Calculated properties

dissociative attachment process e + CF₃CH₂OCF₂CHF₂ → H + CHF₂CF₂OCHCF₃⁻ in the gas phase, parent molecule: 1,1,2,2-tetrafluoroethyl 2,2,2-trifluoroethyl ether
functional: r²SCAN-D4//ωB97X-D3(BJ)
remark: not checked against measurements
thermochemical threshold at 0 K: 2.04 eV

gas-phase dissociative electron attachment e⁻ + In(allyl)3 → In(allyl)2⁻ + allyl
functional: r²SCAN-D4//ωB97X-D3(BJ)
remark: not checked against measurements
thermochemical threshold at 0 K: -0.30 eV

gas-phase dissociative ionization e⁻ + HfCpH → HfCp + H⁺ + 2 e⁻
functional: B2GP-PLYP-D3(BJ)//ωB97X-D3(BJ)
remark: not checked against measurements; a ground state's spin is unsure; a structure keeps a stray imaginary mode; spin-contaminated
thermochemical threshold at 0 K: 16.61 eV

dissociative ionization of gaseous Co(C₂H₄) to Co + C₂H₄⁺ + 2 e⁻ by electron impact
functional: PBE0-D3(BJ)//ωB97X-D3(BJ)
remark: not checked against measurements; a ground state's spin is unsure
thermochemical threshold at 0 K: 10.99 eV

gas-phase dissociative ionization e⁻ + InMe(OiPr) → InMe⁺ + OiPr + 2 e⁻
functional: CCSD(T)//ωB97X-D3(BJ)
remark: not checked against measurements
thermochemical threshold at 0 K: 9.39 eV

gas-phase dissociative electron attachment e⁻ + Ti(NMe2)2(OH)2 → Ti(NMe2)(OH)2 + NMe2⁻
functional: ωB97M-V//ωB97X-D3(BJ)
remark: not checked against measurements
thermochemical threshold at 0 K: 2.45 eV

gas-phase dissociative ionization e⁻ + Se(NMe2)(OH) → Se(NMe2) + OH⁺ + 2 e⁻
functional: B2GP-PLYP-D3(BJ)//ωB97X-D3(BJ)
remark: not checked against measurements
thermochemical threshold at 0 K: 15.45 eV

gas-phase dissociative ionization e⁻ + n-C5H12 → CH3CH2CHCH2CH3⁺ + H + 2 e⁻, parent molecule: pentane
functional: ωB97M-V//ωB97X-D3(BJ)
thermochemical threshold at 0 K: 11.16 eV

dissociative attachment process e + IrOF₂ → F + IrOF⁻ in the gas phase
functional: B2GP-PLYP-D3(BJ)//ωB97X-D3(BJ)
remark: not checked against measurements
thermochemical threshold at 0 K: 0.77 eV

the gas-phase dissociative ionization e⁻ + c-C4H3F5 → C4H2F5 (SMILES FC1[CH]C(F)(F)C1(F)F) + H⁺ + 2 e⁻, parent molecule: 1,1,2,2,3-pentafluorocyclobutane
functional: ωB97M-V//ωB97X-D3(BJ)
thermochemical threshold at 0 K: 17.85 eV

gas-phase dissociative ionization e⁻ + Cu(OMe)2 → Cu(OMe)⁺ + OCH3 + 2 e⁻
functional: PBE0-D3(BJ)//ωB97X-D3(BJ)
remark: not checked against measurements
thermochemical threshold at 0 K: 10.82 eV

H⁺ fragment ion production via e⁻ + HfHF₃ → HfF₃ + H⁺ + 2e⁻ in the gas phase
functional: r²SCAN-D4//ωB97X-D3(BJ)
remark: not checked against measurements
thermochemical threshold at 0 K: 16.90 eV

F⁺ fragment ion production via e⁻ + SbF₃ → SbF₂ + F⁺ + 2e⁻ in the gas phase
functional: ωB97M-V//ωB97X-D3(BJ)
remark: not checked against measurements
thermochemical threshold at 0 K: 22.36 eV

dissociative ionization of gas-phase CFClI₂ by electron impact to give CFClI⁺ + I + 2e⁻
functional: CCSD(T)//ωB97X-D3(BJ)
thermochemical threshold at 0 K: 9.70 eV

gas-phase dissociative ionization e⁻ + 1-C4H8 → CH3CHCHCH2 + H⁺ + 2 e⁻, parent molecule: 1-butene
functional: r²SCAN-D4//ωB97X-D3(BJ)
thermochemical threshold at 0 K: 16.84 eV

the gas-phase ion-pair formation e⁻ + CuCp(SMe2) → CuCp⁻ + Me2S⁺ + e⁻
functional: B2GP-PLYP-D3(BJ)//ωB97X-D3(BJ)
remark: not checked against measurements; a structure keeps a stray imaginary mode
thermochemical threshold at 0 K: 9.47 eV

gas-phase reaction e + ZnH → H⁺ + Zn + 2e
functional: r²SCAN-D4//ωB97X-D3(BJ)
remark: not checked against measurements
thermochemical threshold at 0 K: 14.70 eV

the gas-phase ion-pair formation e⁻ + CF2Br2 → CF2Br⁺ + Br⁻ + e⁻
functional: CCSD(T)//ωB97X-D3(BJ)
remark: not checked against measurements
thermochemical threshold at 0 K: 7.82 eV

gas-phase dissociative ionization e⁻ + ZnEt2(thf) → ZnEt(thf) + C2H5⁺ + 2 e⁻, thf: tetrahydrofuran
functional: B2GP-PLYP-D3(BJ)//ωB97X-D3(BJ)
remark: not checked against measurements
thermochemical threshold at 0 K: 10.95 eV

the gas-phase dissociative ionization e⁻ + BH3(NHMe2) → BH2(NHMe2)⁺ + H + 2 e⁻
functional: r²SCAN-D4//ωB97X-D3(BJ)
remark: not checked against measurements
thermochemical threshold at 0 K: 9.59 eV

gas-phase dissociative electron attachment e⁻ + Sb(vinyl) → Sb⁻ + C2H3
functional: PBE0-D3(BJ)//ωB97X-D3(BJ)
remark: not checked against measurements
thermochemical threshold at 0 K: 1.46 eV

SnCl⁺ + OH + 2e⁻ channel in electron ionization of gas-phase SnCl(OH)
functional: B2GP-PLYP-D3(BJ)//ωB97X-D3(BJ)
remark: not checked against measurements
thermochemical threshold at 0 K: 11.13 eV

dissociative ionization of gas-phase SiCl₂Br by electron impact to give SiCl₂⁺ + Br + 2e⁻
functional: CCSD(T)//ωB97X-D3(BJ)
remark: not checked against measurements
thermochemical threshold at 0 K: 11.69 eV

gas-phase dissociative electron attachment e⁻ + nPrCOOH → nPr + HOCO⁻, parent molecule: butyric acid
functional: r²SCAN-D4//ωB97X-D3(BJ)
remark: not checked against measurements
thermochemical threshold at 0 K: 2.43 eV

the gas-phase dissociative ionization e⁻ + CoEt(CO)3 → CoEt(CO)2⁺ + CO + 2 e⁻
functional: r²SCAN-D4//ωB97X-D3(BJ)
remark: not checked against measurements; the double hybrid and the other functionals disagree
thermochemical threshold at 0 K: 8.67 eV

gas-phase dissociative ionization e⁻ + GeH2(tBu) → GeH(tBu)⁺ + H + 2 e⁻
functional: CCSD(T)//ωB97X-D3(BJ)
remark: not checked against measurements
thermochemical threshold at 0 K: 10.32 eV

CuO + O⁻ channel of DEA to gaseous CuO₂
functional: r²SCAN-D4//ωB97X-D3(BJ)
remark: not checked against measurements; the double hybrid and the other functionals disagree; a ground state's spin is unsure
thermochemical threshold at 0 K: 1.86 eV

dissociative attachment process e + GaBr₂I → I + GaBr₂⁻ in the gas phase
functional: r²SCAN-D4//ωB97X-D3(BJ)
remark: not checked against measurements
thermochemical threshold at 0 K: -0.19 eV

gas-phase dissociative electron attachment e⁻ + HNEtMe → C2H5 + NHMe⁻, parent molecule: ethylmethylamine
functional: PBE0-D3(BJ)//ωB97X-D3(BJ)
remark: not checked against measurements
thermochemical threshold at 0 K: 3.04 eV

WCl₄(AsH₃) + O⁻ channel of DEA to gaseous WOCl₄(AsH₃)
functional: ωB97M-V//ωB97X-D3(BJ)
remark: not checked against measurements
thermochemical threshold at 0 K: 4.05 eV

the gas-phase ion-pair formation e⁻ + Zn(OSiH3) → Zn⁺ + SiH3O⁻ + e⁻
functional: B2GP-PLYP-D3(BJ)//ωB97X-D3(BJ)
remark: not checked against measurements
thermochemical threshold at 0 K: 8.24 eV

gas-phase dissociative ionization e⁻ + Nb(vinyl)F4 → NbF4⁺ + C2H3 + 2 e⁻
functional: ωB97M-V//ωB97X-D3(BJ)
remark: not checked against measurements
thermochemical threshold at 0 K: 10.92 eV